Crystal; Symmetry; Method; Remark; Lowest q = 0 optical phonon frequency ν_opt (minus sign if imaginary) [cm^-1]
NiCuAl2; Imm2; EAM (force field); doubtful: it relaxed to a cell whose proportions differ from the given one's by over 8%; 99.06